Crystal & Case & Functional & Remark & Result \\
\hline
a-SiO2 (4.1 OH/nm²) & reaction CH3O3S* + H2 → MeSO3H + H* at a full inhibitor layer of methanesulfonic acid (bound by MeSO3H + OH* → CH3SO3* + H2O; 3.4 per nm²), 1.45 nm² periodic slab, gas held at 10 Pa & transition-state theory on ωB97M-V//r2SCAN+rVV10 & r2SCAN+rVV10 missed its lab check on layers' densities and losses; one patch of a glass that a learned potential made; the loss may only thin the layer; the slab has a lower form & base-10 logarithm of the per-site net rate in s⁻¹ at 150 °C, assuming no competing reactions -20.0; base-10 logarithm of the per-site net rate in s⁻¹ at 250 °C, assuming no competing reactions -15.8; base-10 logarithm of the per-site net rate in s⁻¹ at 350 °C, assuming no competing reactions -12.9; base-10 logarithm of the per-site net rate in s⁻¹ at 450 °C, assuming no competing reactions -10.8 \\
a-HfO2 (6.7 OH/nm²) & reaction O-H* + HfCp2Me2 → O-Hf(C5H5)2Me* + CH4 (HfCp2Me2 = bis(cyclopentadienyl)dimethylhafnium) at a full inhibitor layer of (dimethylamino)trimethylsilane (bound by SiMe3(NMe2) + H* → SiC3H9* + C2H7N; 2.5 per nm²), less one molecule per cell,, 1.19 nm² periodic slab, gas held at 10 Pa & transition-state theory on r2SCAN+rVV10 & not checked against measurements; one patch of a glass that a learned potential made; with estimated vibrations & base-10 logarithm of the per-site net rate in s⁻¹ at 150 °C, assuming no competing reactions -4.9; base-10 logarithm of the per-site net rate in s⁻¹ at 250 °C, assuming no competing reactions -4.5; base-10 logarithm of the per-site net rate in s⁻¹ at 350 °C, assuming no competing reactions -4.2 \\
bare TiN(100) & reaction [C4H9S]* + MoF6 → F* + [C4H9S]MoF5 at a full inhibitor layer of butanethiol (bound by BuSH → C4H9S* + ½ H2; 5.6 per nm²), less one molecule per cell,, 1.78 nm² cell, gas at 10 Pa & transition-state theory on rev-vdW-DF2//r2SCAN+rVV10 & not checked against measurements; from a constrained structure, not a true saddle; the adsorbed precursor is ionized, so this holds only at about one per cell; the products lie above the transition state; the reference layer relaxed to a lower form; the top may be a constrained point on the way into the layer; with estimated vibrations & base-10 logarithm of the per-site net rate in s⁻¹ at 250 °C, assuming no competing reactions -5.0; base-10 logarithm of the per-site net rate in s⁻¹ at 400 °C, assuming no competing reactions 0.7; base-10 logarithm of the per-site net rate in s⁻¹ at 550 °C, assuming no competing reactions 3.7 \\
clean Ru(0001) surface & reaction Hf(MeCp)2Me(OMe) → Hf(MeCp)2(OMe)* + Me* (Hf(MeCp)2Me(OMe) = methoxo(methyl)bis(methylcyclopentadienyl)hafnium) at a full inhibitor layer of 3-hexyne (bound by hexyne → C6H9* + ½ H2; 3.2 per nm²), less one molecule per cell,, 1.57 nm² periodic slab, gas held at 10 Pa & transition-state theory on r2SCAN+rVV10 & not checked against measurements; a product has no bond to the surface, and might desorb; an unconfirmed saddle; the product can fall back, so it assumes a further step that takes 1 s; with estimated vibrations & base-10 logarithm of the per-site net rate in s⁻¹ at 150 °C, assuming no competing reactions -16.8; base-10 logarithm of the per-site net rate in s⁻¹ at 250 °C, assuming no competing reactions -17.0; base-10 logarithm of the per-site net rate in s⁻¹ at 350 °C, assuming no competing reactions -17.1 \\
clean Mo(110) surface & reaction [C6H5O]* + MoO2Cl2 → Cl* + [C6H5O]MoO2Cl* at a full inhibitor layer of phenol (bound by phenol → C6H5O* + ½ H2; 2.6 per nm²), 1.54 nm² periodic slab, gas held at 10 Pa & transition-state theory on optB88-vdW//r2SCAN+rVV10 & not checked against measurements; from a constrained structure, not a true saddle; the product can fall back, so it assumes a further step that takes 1 s; the top may be a constrained point on the way into the layer; with estimated vibrations & base-10 logarithm of the per-site net rate in s⁻¹ at 250 °C, assuming no competing reactions -12.6; base-10 logarithm of the per-site net rate in s⁻¹ at 400 °C, assuming no competing reactions -13.0; base-10 logarithm of the per-site net rate in s⁻¹ at 550 °C, assuming no competing reactions -13.2 \\
a-Al2O3 (7.2 OH/nm²) & reaction Ru(tmm)(CO)3 → Ru(tmm)(CO)2* + CO (Ru(tmm)(CO)3 = tricarbonyl(trimethylenemethane)ruthenium) at a full inhibitor layer of bis(dimethylamino)dimethylsilane (bound by SiMe2(NMe2)2 + H* → SiC4H12N* + C2H7N; 1.8 per nm²), 1.11 nm² periodic slab, gas held at 10 Pa & transition-state theory on rev-vdW-DF2//r2SCAN+rVV10 & not checked against measurements; from a constrained structure, not a true saddle; one patch of a glass that a learned potential made; the slab has a lower form; with estimated vibrations & base-10 logarithm of the per-site net rate in s⁻¹ at 150 °C, assuming no competing reactions -26.1; base-10 logarithm of the per-site net rate in s⁻¹ at 250 °C, assuming no competing reactions -21.2; base-10 logarithm of the per-site net rate in s⁻¹ at 350 °C, assuming no competing reactions -17.8 \\
a-InGaZnO4 (6.9 OH/nm²) & reaction Ru(tmm)(CO)3 → Ru(tmm)(CO)2* + CO (Ru(tmm)(CO)3 = tricarbonyl(trimethylenemethane)ruthenium), 1.16 nm² periodic slab, gas held at 10 Pa & transition-state theory on ωB97M-V//r2SCAN+rVV10 & r2SCAN+rVV10 missed its lab check on sticking probabilities; one patch of a glass that a learned potential made; the slab has a lower form; with estimated vibrations & base-10 logarithm of the per-site net rate in s⁻¹ at 150 °C, assuming no competing reactions -8.3; base-10 logarithm of the per-site net rate in s⁻¹ at 250 °C, assuming no competing reactions -6.8; base-10 logarithm of the per-site net rate in s⁻¹ at 350 °C, assuming no competing reactions -5.8; base-10 logarithm of the per-site net rate in s⁻¹ at 450 °C, assuming no competing reactions -5.0 \\
amorphous Si3N4 film surface with NH2 and NH site densities of 4.3 and 4.3 nm⁻², respectively & reaction Mo(CO)6 → MoC6O6(NH2)* (in which the surface's Si-N bond parts, with what it took from the surface in brackets) at a full inhibitor layer of acetic acid (bound by AcOH + NH2* → C2H3O2* + NH3; 4.3 per nm²), less one molecule per cell,, 1.16 nm² periodic slab, gas held at 10 Pa & transition-state theory on rev-vdW-DF2//r2SCAN+rVV10 & not checked against measurements; its edge-sharing tetrahedra may be unusually reactive; one patch of a glass that a learned potential made; the slab has a lower form; with estimated vibrations & base-10 logarithm of the per-site net rate in s⁻¹ at 150 °C, assuming no competing reactions -14.1; base-10 logarithm of the per-site net rate in s⁻¹ at 250 °C, assuming no competing reactions -11.5; base-10 logarithm of the per-site net rate in s⁻¹ at 350 °C, assuming no competing reactions -10.1 \\